When SiH<sub>2</sub>F<sub>2</sub> adsorbed on the Mo (111) facet is calculated with r2SCAN+rVV10//rev-vdW-DF2 (remark: the same calculation in rev-vdW-DF2 missed its lab check on binding energies; some starts fell apart, so it may be short-lived), the Gibbs adsorption energy within the harmonic approximation at 200 °C and 10 Pa is -0.57 eV, the Gibbs adsorption energy within the harmonic approximation at 300 °C and 10 Pa is -0.32 eV and the Gibbs adsorption energy within the harmonic approximation at 400 °C and 10 Pa is -0.07 eV.
When AlH<sub>2</sub>(N,N'-dimethylacetamidinato) on the (111) surface of nickel (Me-amd: N,N'-dimethylacetamidinate) is calculated with optB88-vdW//rev-vdW-DF2 (remark: the same calculation in rev-vdW-DF2 missed its lab check on binding energies; some starts fell apart, so it may be short-lived), the Gibbs adsorption energy within the harmonic approximation at 200 °C and 10 Pa is -0.54 eV, the Gibbs adsorption energy within the harmonic approximation at 300 °C and 10 Pa is -0.22 eV and the Gibbs adsorption energy within the harmonic approximation at 400 °C and 10 Pa is 0.09 eV.
We ran r2SCAN+rVV10//rev-vdW-DF2 on tmeda adsorbed on Ni/Si-terminated NiSi(010) (axes b < a < c) (tmeda: tetramethylethylenediamine) (remark: the same calculation in rev-vdW-DF2 missed its lab check on binding energies) and found that its Gibbs adsorption energy within the harmonic approximation at 200 °C and 10 Pa is -0.32 eV, its Gibbs adsorption energy within the harmonic approximation at 300 °C and 10 Pa is -0.01 eV and its Gibbs adsorption energy within the harmonic approximation at 400 °C and 10 Pa is 0.29 eV.
We ran r2SCAN+rVV10//rev-vdW-DF2 on MeCpH adsorbed on Ir(211) (MeCpH: 1-methylcyclopentadiene) (remark: the same calculation in rev-vdW-DF2 missed its lab check on binding energies) and found that its Gibbs adsorption energy within the harmonic approximation at 200 °C and 10 Pa is -2.39 eV, its Gibbs adsorption energy within the harmonic approximation at 300 °C and 10 Pa is -2.09 eV and its Gibbs adsorption energy within the harmonic approximation at 400 °C and 10 Pa is -1.79 eV.
We ran r2SCAN+rVV10//rev-vdW-DF2 on CH<sub>3</sub>NCH<sub>2</sub> adsorbate on Si-terminated RhSi(011) with the MnP structure (lattice axes b < a < c) (remark: the same calculation in rev-vdW-DF2 missed its lab check on binding energies) and found that its Gibbs adsorption energy within the harmonic approximation at 200 °C and 10 Pa is -0.37 eV, its Gibbs adsorption energy within the harmonic approximation at 300 °C and 10 Pa is -0.13 eV and its Gibbs adsorption energy within the harmonic approximation at 400 °C and 10 Pa is 0.12 eV.
We ran RPBE//rev-vdW-DF2 on Al(EtCp) adsorbed on Al/Co-terminated CoAl(110) (remark: the same calculation in rev-vdW-DF2 missed its lab check on binding energies) and found that its Gibbs adsorption energy within the harmonic approximation at 200 °C and 10 Pa is -0.86 eV, its Gibbs adsorption energy within the harmonic approximation at 300 °C and 10 Pa is -0.58 eV and its Gibbs adsorption energy within the harmonic approximation at 400 °C and 10 Pa is -0.31 eV.
We ran optB88-vdW//rev-vdW-DF2 on Al(C<sub>2</sub>H<sub>5</sub>)I<sub>2</sub> adsorbed on the (110) facet of Al<sub>3</sub>Ti with Al as the terminating layer (remark: the same calculation in rev-vdW-DF2 missed its lab check on binding energies) and found that its Gibbs adsorption energy within the harmonic approximation at 200 °C and 10 Pa is -0.65 eV, its Gibbs adsorption energy within the harmonic approximation at 300 °C and 10 Pa is -0.37 eV and its Gibbs adsorption energy within the harmonic approximation at 400 °C and 10 Pa is -0.09 eV.
We ran r2SCAN+rVV10//rev-vdW-DF2 on atomic Br adsorbed on Si-terminated hexagonal MoSi2(10-11) (remark: the same calculation in rev-vdW-DF2 missed its lab check on binding energies; the surface itself rearranges) and found that its Gibbs adsorption energy within the harmonic approximation at 200 °C and 10 Pa is -2.27 eV, its Gibbs adsorption energy within the harmonic approximation at 300 °C and 10 Pa is -2.06 eV and its Gibbs adsorption energy within the harmonic approximation at 400 °C and 10 Pa is -1.85 eV.
We ran optB88-vdW//rev-vdW-DF2 on SiClI3 adsorbed on Si-terminated ZrSi2(021) (axes c < a < b) (remark: the same calculation in rev-vdW-DF2 missed its lab check on binding energies; some starts fell apart, so it may be short-lived) and found that its Gibbs adsorption energy within the harmonic approximation at 200 °C and 10 Pa is 0.33 eV, its Gibbs adsorption energy within the harmonic approximation at 300 °C and 10 Pa is 0.58 eV and its Gibbs adsorption energy within the harmonic approximation at 400 °C and 10 Pa is 0.83 eV.
We ran r2SCAN+rVV10//rev-vdW-DF2 on CH<sub>3</sub> adsorbed on the Cu (111) facet (remark: the same calculation in rev-vdW-DF2 missed its lab check on binding energies) and found that its Gibbs adsorption energy within the harmonic approximation at 200 °C and 10 Pa is -0.49 eV, its Gibbs adsorption energy within the harmonic approximation at 300 °C and 10 Pa is -0.26 eV and its Gibbs adsorption energy within the harmonic approximation at 400 °C and 10 Pa is -0.02 eV.
We ran rev-vdW-DF2 on c-CH(SiCl<sub>3</sub>)CHCHCHCH adsorbed on TiSi(210) with Si termination (cell axes b < c < a) (remark: this method missed its lab check on binding energies) and found that its Gibbs adsorption energy within the harmonic approximation at 200 °C and 10 Pa is 0.33 eV, its Gibbs adsorption energy within the harmonic approximation at 300 °C and 10 Pa is 0.60 eV and its Gibbs adsorption energy within the harmonic approximation at 400 °C and 10 Pa is 0.87 eV.
When Zn(C2H5)(acac) adsorbed on Co(0001) (acac: acetylacetonate) is calculated with rev-vdW-DF2 (remark: this method missed its lab check on binding energies; a bond is so stretched that an adsorbate may be little more than its pieces; some starts fell apart, so it may be short-lived), the Gibbs adsorption energy within the harmonic approximation at 200 °C and 10 Pa is -0.31 eV, the Gibbs adsorption energy within the harmonic approximation at 300 °C and 10 Pa is -0.01 eV and the Gibbs adsorption energy within the harmonic approximation at 400 °C and 10 Pa is 0.29 eV.
We ran rev-vdW-DF2 on adsorbed RhI<sub>3</sub> on Al/Rh-terminated RhAl(110) (remark: this method missed its lab check on binding energies; some starts fell apart, so it may be short-lived) and found that its Gibbs adsorption energy within the harmonic approximation at 200 °C and 10 Pa is -4.77 eV, its Gibbs adsorption energy within the harmonic approximation at 300 °C and 10 Pa is -4.48 eV and its Gibbs adsorption energy within the harmonic approximation at 400 °C and 10 Pa is -4.20 eV.
When Nb(N(CH3)2)5 adsorbed on Si-terminated NbSi2(10-12) is calculated with r2SCAN+rVV10//rev-vdW-DF2 (remark: the same calculation in rev-vdW-DF2 missed its lab check on binding energies), the Gibbs adsorption energy within the harmonic approximation at 200 °C and 10 Pa is 0.45 eV, the Gibbs adsorption energy within the harmonic approximation at 300 °C and 10 Pa is 0.74 eV and the Gibbs adsorption energy within the harmonic approximation at 400 °C and 10 Pa is 1.03 eV.
When Al(CH<sub>3</sub>O)I<sub>2</sub> adsorbed on the (110) facet of Al<sub>3</sub>Ta with Al as the terminating layer is calculated with rev-vdW-DF2 (remark: this method missed its lab check on binding energies), the Gibbs adsorption energy within the harmonic approximation at 200 °C and 10 Pa is -1.61 eV, the Gibbs adsorption energy within the harmonic approximation at 300 °C and 10 Pa is -1.32 eV and the Gibbs adsorption energy within the harmonic approximation at 400 °C and 10 Pa is -1.03 eV.
When adsorbed N<sub>2</sub> on Al/Ir-terminated IrAl(110) is calculated with optB88-vdW//rev-vdW-DF2 (remark: the same calculation in rev-vdW-DF2 missed its lab check on binding energies), the Gibbs adsorption energy within the harmonic approximation at 200 °C and 10 Pa is 0.57 eV, the Gibbs adsorption energy within the harmonic approximation at 300 °C and 10 Pa is 0.80 eV and the Gibbs adsorption energy within the harmonic approximation at 400 °C and 10 Pa is 1.02 eV.
We ran RPBE//rev-vdW-DF2 on adsorbed CH<sub>3</sub>CCH on Al/Sc-terminated Al<sub>3</sub>Sc(111) (remark: the same calculation in rev-vdW-DF2 missed its lab check on binding energies) and found that its Gibbs adsorption energy within the harmonic approximation at 200 °C and 10 Pa is -0.15 eV, its Gibbs adsorption energy within the harmonic approximation at 300 °C and 10 Pa is 0.11 eV and its Gibbs adsorption energy within the harmonic approximation at 400 °C and 10 Pa is 0.37 eV.
We ran rev-vdW-DF2 on SiHI<sub>3</sub> on δ-Ni<sub>2</sub>Si(100), Ni-terminated, in the b < a < c axis setting (remark: this method missed its lab check on binding energies; some starts fell apart, so it may be short-lived) and found that its Gibbs adsorption energy within the harmonic approximation at 200 °C and 10 Pa is -1.11 eV, its Gibbs adsorption energy within the harmonic approximation at 300 °C and 10 Pa is -0.85 eV and its Gibbs adsorption energy within the harmonic approximation at 400 °C and 10 Pa is -0.58 eV.
When CH<sub>3</sub>NH<sub>2</sub> adsorbed on the W (110) facet is calculated with rev-vdW-DF2 (remark: this method missed its lab check on binding energies), the Gibbs adsorption energy within the harmonic approximation at 200 °C and 10 Pa is -0.14 eV, the Gibbs adsorption energy within the harmonic approximation at 300 °C and 10 Pa is 0.11 eV and the Gibbs adsorption energy within the harmonic approximation at 400 °C and 10 Pa is 0.35 eV.
We ran r2SCAN+rVV10//rev-vdW-DF2 on SiCl<sub>4</sub> adspecies on the Si termination of tetragonal WSi<sub>2</sub>(112) (remark: the same calculation in rev-vdW-DF2 missed its lab check on binding energies) and found that its Gibbs adsorption energy within the harmonic approximation at 200 °C and 10 Pa is 0.75 eV, its Gibbs adsorption energy within the harmonic approximation at 300 °C and 10 Pa is 0.98 eV and its Gibbs adsorption energy within the harmonic approximation at 400 °C and 10 Pa is 1.20 eV.
We ran optB88-vdW//rev-vdW-DF2 on CH<sub>2</sub>C(OH)CHCO adsorbed on the Rh (111) facet (remark: the same calculation in rev-vdW-DF2 missed its lab check on binding energies) and found that its Gibbs adsorption energy within the harmonic approximation at 200 °C and 10 Pa is -1.42 eV, its Gibbs adsorption energy within the harmonic approximation at 300 °C and 10 Pa is -1.10 eV and its Gibbs adsorption energy within the harmonic approximation at 400 °C and 10 Pa is -0.79 eV.
We ran r2SCAN+rVV10//rev-vdW-DF2 on Al(CH<sub>3</sub>)I<sub>2</sub> adsorbed on Al-terminated theta-CuAl<sub>2</sub>(001) (remark: the same calculation in rev-vdW-DF2 missed its lab check on binding energies) and found that its Gibbs adsorption energy within the harmonic approximation at 200 °C and 10 Pa is -0.54 eV, its Gibbs adsorption energy within the harmonic approximation at 300 °C and 10 Pa is -0.27 eV and its Gibbs adsorption energy within the harmonic approximation at 400 °C and 10 Pa is 0.00 eV.
When HMe-amd adsorbed on Si-terminated NiSi2(111) (HMe-amd: N,N'-dimethylacetamidine) is calculated with r2SCAN+rVV10//rev-vdW-DF2 (remark: the same calculation in rev-vdW-DF2 missed its lab check on binding energies), the Gibbs adsorption energy within the harmonic approximation at 200 °C and 10 Pa is -0.22 eV, the Gibbs adsorption energy within the harmonic approximation at 300 °C and 10 Pa is 0.06 eV and the Gibbs adsorption energy within the harmonic approximation at 400 °C and 10 Pa is 0.33 eV.
When H<sub>2</sub>O* on the N-terminated ε-TaN(10-11) surface is calculated with r2SCAN+rVV10//rev-vdW-DF2 (remark: the same calculation in rev-vdW-DF2 missed its lab check on binding energies), the Gibbs adsorption energy within the harmonic approximation at 200 °C and 10 Pa is -0.31 eV, the Gibbs adsorption energy within the harmonic approximation at 300 °C and 10 Pa is -0.09 eV and the Gibbs adsorption energy within the harmonic approximation at 400 °C and 10 Pa is 0.14 eV.
We ran r2SCAN+rVV10//rev-vdW-DF2 on adsorbed SiF<sub>2</sub> on Si-terminated C54-TiSi<sub>2</sub>(111) (remark: the same calculation in rev-vdW-DF2 missed its lab check on binding energies) and found that its Gibbs adsorption energy within the harmonic approximation at 200 °C and 10 Pa is -0.74 eV, its Gibbs adsorption energy within the harmonic approximation at 300 °C and 10 Pa is -0.49 eV and its Gibbs adsorption energy within the harmonic approximation at 400 °C and 10 Pa is -0.25 eV.
We ran r2SCAN+rVV10//rev-vdW-DF2 on TaF<sub>4</sub> adsorbed on the (10-12) facet of TaSi<sub>2</sub> with Si as the terminating layer (remark: the same calculation in rev-vdW-DF2 missed its lab check on binding energies) and found that its Gibbs adsorption energy within the harmonic approximation at 200 °C and 10 Pa is -1.15 eV, its Gibbs adsorption energy within the harmonic approximation at 300 °C and 10 Pa is -0.88 eV and its Gibbs adsorption energy within the harmonic approximation at 400 °C and 10 Pa is -0.61 eV.
We ran rev-vdW-DF2 on Ru(Me-amd)2(CO)2 adsorbed on Al-terminated RuAl(100) (Me-amd: N,N'-dimethylacetamidinate) (remark: this method missed its lab check on binding energies) and found that its Gibbs adsorption energy within the harmonic approximation at 200 °C and 10 Pa is -0.42 eV, its Gibbs adsorption energy within the harmonic approximation at 300 °C and 10 Pa is -0.05 eV and its Gibbs adsorption energy within the harmonic approximation at 400 °C and 10 Pa is 0.32 eV.
We ran r2SCAN+rVV10//rev-vdW-DF2 on Al(acac)(CH<sub>3</sub>)<sub>2</sub> on the Ru(10-15) surface (acac: acetylacetonate) (remark: the same calculation in rev-vdW-DF2 missed its lab check on binding energies; some starts fell apart, so it may be short-lived) and found that its Gibbs adsorption energy within the harmonic approximation at 200 °C and 10 Pa is -1.97 eV, its Gibbs adsorption energy within the harmonic approximation at 300 °C and 10 Pa is -1.63 eV and its Gibbs adsorption energy within the harmonic approximation at 400 °C and 10 Pa is -1.31 eV.
We ran r2SCAN+rVV10//rev-vdW-DF2 on adsorbed SiI<sub>2</sub> on Si/Ti-terminated Ti<sub>5</sub>Si<sub>3</sub>(0001) (remark: the same calculation in rev-vdW-DF2 missed its lab check on binding energies; run without spin, with rev-vdW-DF2's change with spin added; the program warned about an electronic state; some starts fell apart, so it may be short-lived) and found that its Gibbs adsorption energy within the harmonic approximation at 200 °C and 10 Pa is -2.86 eV, its Gibbs adsorption energy within the harmonic approximation at 300 °C and 10 Pa is -2.59 eV and its Gibbs adsorption energy within the harmonic approximation at 400 °C and 10 Pa is -2.32 eV.